Calculated properties

1. N at the Σ9 (221)[1-10] symmetric tilt grain boundary in bcc Mo, solute in interstitial positions, 1.12 per nm² of boundary area: r²SCAN + Landauer transport (remark: this method missed its lab check on pure metals' clean boundaries; may not be converged) solute contribution to the specific grain boundary resistance 0.025 fΩ m², ASR (area-specific resistance) 0.918 fΩ m², electron reflection coefficient R (mean) 52.3 %, Landauer conductance per unit area 0.5702 ×10¹⁵ S/m²
2. Ti at the (11-21)[1-100] symmetric tilt grain boundary in hcp Ru, substituting for Ru, 4.77 solute atoms per nm²: r²SCAN + Landauer transport (remark: this method missed its lab check on pure metals' clean boundaries; may not be converged) solute contribution to the specific grain boundary resistance 0.245 fΩ m², ASR (area-specific resistance) 0.641 fΩ m², electron reflection coefficient R (mean) 50.2 %, Landauer conductance per unit area 0.7830 ×10¹⁵ S/m²
3. F at the asymmetric Σ75 52.2° GB with planes (3 -4 0)/(2 -11 10) in face-centred cubic Cu, most stable arrangement found, 2.09 solute atoms per nm²: r²SCAN + Landauer transport (remark: this method missed its lab check on pure metals' clean boundaries; includes any change in the boundary's own structure) solute contribution to the specific grain boundary resistance 0.14 fΩ m²